Computed values

crystal & space group & system & functional & remark & result \\
\hline
bare TiO$_2$ anatase (101) surface & - & F atom (in C4F6; bonded to C, and to Ti of the surface; F-C 1.38 Å, F-surface Ti 2.46 Å) of reacted hexafluorobutadiene (rearranged), 0.86 nm⁻² coverage & r2SCAN on r2SCAN+rVV10 geometries & other products may be lower & ground-state Bader charge of F -0.67 e; QTAIM charge of F in the presence of the core hole, including the hole's charge 0.04 e; Bader electrons gained by the adsorbate upon core-hole creation (overestimates the charge transfer) 0.06 \\
Nb$_4$N$_3$ & I4/mmm, tetragonal & bound F–vacancy pair, with the vacancy on the N site,, lowest in energy of the symmetry-distinct N sites, F–Nb coordination number 6 & DFT-r2SCAN & - & Bader charge on F -0.90 e; volume of the F atom's Bader basin 9.3 Å3 \\
bare GaN(10$\bar{1}$0) surface & - & F atom (bonded to Si, and to Ga of the surface; F-Si 1.92 Å, F-surface Ga 1.92 Å) of intact adsorbed SiF4, 1.01 nm⁻² coverage & r2SCAN on r2SCAN+rVV10 geometries & partly dissociated, with a bond stretched by over 18% & ground-state Bader charge of F -0.80 e; QTAIM charge of F in the presence of the core hole, including the hole's charge -0.04 e; Bader electrons gained by the adsorbate upon core-hole creation (overestimates the charge transfer) 0.21 \\
tetragonal SrTiO3 & I4/mcm & F on O's site next to a vacancy of Ti, charge -3, on the O site with 2 Ti at 1.96 Å and 4 Sr at 2.67 to 2.85 Å, atom: F with 1 Ti at 2.03 Å and 4 Sr at 2.54 to 2.79 Å, part of the defect & DFT-r2SCAN & - & ground-state Bader charge of F -0.82 e \\
Ti$_5$Si$_3$ & P6$_3$/mcm, hexagonal & interstitial F diffusion, at the highest-energy transition state for diffusion along [001], F coordinated by 3 Ti & DFT-r2SCAN & - & Bader charge on F -0.86 e; volume of the F atom's Bader basin 10.4 Å3 \\
clean Co(0001) & - & F atom (bonded to 3 Co of the surface) of adsorbed atomic F, 1.19 nm⁻² coverage & r2SCAN on r2SCAN+rVV10 geometries & - & ground-state Bader charge of F -0.70 e; QTAIM charge of F in the presence of the core hole, including the hole's charge -0.06 e; Bader electrons gained by the adsorbate upon core-hole creation (overestimates the charge transfer) 0.36 \\
non-crystalline SiO$_2$ carrying 4.1 fluorine atoms per nm² of surface & - & F atom (in CF2; bonded to C; one of 2 alike) of reacted CF2 (inserted into a surface Si-O bond), 0.69 nm⁻² coverage & r2SCAN on r2SCAN+rVV10 geometries & one small patch, and a learned potential made the glass; the surface is metastable, as it has a lower form; other products may be lower & ground-state Bader charge of F -0.66 e; QTAIM charge of F in the presence of the core hole, including the hole's charge 0.06 e; Bader electrons gained by the adsorbate upon core-hole creation (overestimates the charge transfer) 0.26 \\
4H-SiC & - & complex formed by Sc at the Si position and a F interstitial, 4H polytype, charge -2, on the Si site with 4 C at 1.88 to 1.89 Å, atom: F with 3 Si at 1.90 to 2.06 Å, 1 Sc at 2.21 Å and 6 C at 2.25 to 2.42 Å, part of the defect & DFT-r2SCAN & - & ground-state Bader charge of F -0.95 e \\